The (001) surface of Ni3P [I-4] (no spin) was studied in r2SCAN, where its WF equals 5.03 eV. The (0001) surface of NiTi2Te6 [P-3m1] (no spin) was studied in r2SCAN, where its WF equals 4.91 eV. the (102) LaErIr2 surface [P4/mmm, no. 123] was studied in PBEsol, where its WF equals 3.51 eV. the (031) cementite-type Pd3P surface was studied in r2SCAN, where its WF equals 4.90 eV.